Within r2SCAN, Ti3Al2 (space group R-3m) is found to have a density of 3.98 g/cc, an E_hull (compound itself excluded from the hull) of 32 meV atom⁻¹, a cohesive energy (E_coh) of 4.60 eV atom⁻¹ and a DOS(EF) of 0.51 per eV per atom.
Within r2SCAN, TmNi4In (space group F-43m) is found to have a density of 10.33 g/cc, an E_hull (compound itself excluded from the hull) of -43 meV atom⁻¹ and a DOS(EF) of 0.74 per eV per atom.
Within r2SCAN+rVV10, NiSnS (space group No. 29) is found to have a density of 6.89 g/cc, an E_hull (compound itself excluded from the hull) of 6 meV atom⁻¹, a cohesive energy (E_coh) of 4.27 eV atom⁻¹ and a DOS(EF) of 0.10 per eV per atom.
Within r2SCAN, V2SiO5 (space group No. 141) is found to have a density of 3.90 g/cc, an E_hull (compound itself excluded from the hull) of 6 meV atom⁻¹ and a cohesive energy (E_coh) of 6.31 eV atom⁻¹.
Cu2PSe3 (space group No. 44) was studied in r2SCAN+rVV10, where its density equals 5.40 g/cc, its E_hull (compound itself excluded from the hull) equals 41 meV atom⁻¹, its cohesive energy (E_coh) equals 3.46 eV atom⁻¹ and its DOS(EF) equals 0.21 per eV per atom.
Within OFR2, Fe7Co2 (space group P-3m1) is found to have a density of 8.42 g/cc and a DOS(EF) of 0.41 per eV per atom.
Sr2PtGa (space group No. 160) was studied in r2SCAN+rVV10, where its density equals 5.49 g/cc, its E_hull (compound itself excluded from the hull) equals 22 meV atom⁻¹, its cohesive energy (E_coh) equals 3.97 eV atom⁻¹ and its DOS(EF) equals 0.85 per eV per atom.
LaAlTeO6 (space group P-31c) was studied in r2SCAN, where its density equals 5.54 g/cc, its E_hull (compound itself excluded from the hull) equals -25 meV atom⁻¹ and its cohesive energy (E_coh) equals 5.57 eV atom⁻¹.
Y5Ni2 (space group No. 15) was studied in PBEsol, where its density equals 5.46 g/cc, its E_hull (compound itself excluded from the hull) equals 5 meV atom⁻¹ and its DOS(EF) equals 1.24 per eV per atom.
Within r2SCAN+rVV10, CaTeO4 (space group Pbcn) is found to have a density of 4.69 g/cc, an E_hull (compound itself excluded from the hull) of -36 meV atom⁻¹ and a cohesive energy (E_coh) of 4.71 eV atom⁻¹.
Within r2SCAN+U, RaCo2V2O8 (space group I41/acd) is found to have a density of 5.72 g/cc and an E_hull (compound itself excluded from the hull) of -17 meV atom⁻¹.
Bi2SbTe3 (space group No. 164) was studied in r2SCAN+D4, where its density equals 7.40 g/cc, its E_hull (compound itself excluded from the hull) equals 8 meV atom⁻¹ and its DOS(EF) equals 0.02 per eV per atom.
YCo8O4(PO4)3F4 (space group No. 1) was studied in r2SCAN+U, where its density equals 4.48 g/cc.
Na12Co4GeO4(CO3)4(PO4)3 (space group P1) was studied in r2SCAN+U, where its density equals 3.22 g/cc and its E_hull (compound itself excluded from the hull) equals 22 meV atom⁻¹.
PbPt2Te3 (space group No. 164) was studied in r2SCAN+rVV10, where its density equals 10.54 g/cc, its E_hull (compound itself excluded from the hull) equals -6 meV atom⁻¹, its cohesive energy (E_coh) equals 4.24 eV atom⁻¹ and its DOS(EF) equals 0.45 per eV per atom.
Within r2SCAN+rVV10, MgCdGe2P4 (space group No. 82) is found to have a density of 3.82 g/cc, an E_hull (compound itself excluded from the hull) of 4 meV atom⁻¹ and a cohesive energy (E_coh) of 3.46 eV atom⁻¹.
Within r2SCAN+U, LaMoO4 (space group No. 15) is found to have a density of 6.01 g/cc and an E_hull (compound itself excluded from the hull) of 10 meV atom⁻¹.
SrBi2Te4 (space group No. 166) was studied in r2SCAN, where its density equals 6.52 g/cc, its E_hull (compound itself excluded from the hull) equals 38 meV atom⁻¹ and its cohesive energy (E_coh) equals 2.94 eV atom⁻¹.
Within r2SCAN+rVV10, BaIn2Te4 (space group No. 66) is found to have a density of 5.51 g/cc, an E_hull (compound itself excluded from the hull) of -56 meV atom⁻¹ and a cohesive energy (E_coh) of 3.46 eV atom⁻¹.
Within r2SCAN, Mg17Al11Sn (space group No. 8) is found to have a density of 2.37 g/cc, an E_hull (compound itself excluded from the hull) of 28 meV atom⁻¹, a cohesive energy (E_coh) of 2.49 eV atom⁻¹ and a DOS(EF) of 0.31 per eV per atom.
Within r2SCAN, BaAg2GeTe4 (space group No. 23) is found to have a density of 5.86 g/cc, an E_hull (compound itself excluded from the hull) of 10 meV atom⁻¹, a cohesive energy (E_coh) of 3.21 eV atom⁻¹ and a DOS(EF) of 0.04 per eV per atom.
Ruddlesden–Popper SrNd2Al2O7 was studied in HSE06, where its density equals 6.45 g/cc and its E_hull (compound itself excluded from the hull) equals -10 meV atom⁻¹.
Within r2SCAN, Zr4In3C6 (space group P63/mmc) is found to have a density of 6.91 g/cc, an E_hull (compound itself excluded from the hull) of 473 meV atom⁻¹, a cohesive energy (E_coh) of 5.96 eV atom⁻¹ and a DOS(EF) of 0.10 per eV per atom.
Within r2SCAN+U+rVV10, CrOF (space group No. 59) is found to have a density of 4.50 g/cc and an E_hull (compound itself excluded from the hull) of 43 meV atom⁻¹.